First-principles data

With HSE06-D3(BJ)//r2SCAN+rVV10, we obtain for the reaction O-SbCl2* + Te(SiMe3)2 → O-SbCl(Te(SiMe3))* + SiMe3Cl (ligand swap with a co-reactant; following O-H* + SbCl3 → O-SbCl2* + HCl; the grafted Sb is bonded to one O of the surface) on hydroxylated α-cristobalite SiO$_2$(101) with 4.9 single silanols per nm² (1.63 nm² cell) (remark: not checked against measurements) an activation barrier (from the adsorbed state) of 0.87 eV, a transition-state energy (relative to the separated reactants) of -0.33 eV, a reverse barrier (from the adsorbed products) of 1.10 eV and an overall barrier (largest rise from any state to a later one, desorption included) of 0.87 eV.

Calculations on the reaction Ti(NMe2)3* → Ti(NMe2)2* + NMe2* (further dissociation; following Ti(NMe2)4 → Ti(NMe2)3* + NMe2*; the grafted Ti is bonded to one Ge of the surface) on uncovered Ge(100)-p(2×2) with buckled surface dimers (1.28 nm² cell) with r2SCAN+rVV10 (remark: not checked against measurements; the reference surface isn't in its lowest form) yield an activation barrier of 3.10 eV and a reverse barrier of 0.07 eV.

Calculations on the reaction Br* + H* → HBr(g) (recombinative desorption) at the two atoms of the upper terrace's last dimer (Si-Br and Si-H) on otherwise adsorbate-free Si(001)-(2×1) slab containing rebonded SB steps (4.73 nm² cell) with r2SCAN+rVV10 (remark: this method missed its lab check on barriers; a lower path may exist; no saddle was found; other bonds change too; the steps were kept buckled, though a level form with spins is lower in some methods) yield an activation barrier of 2.87 eV.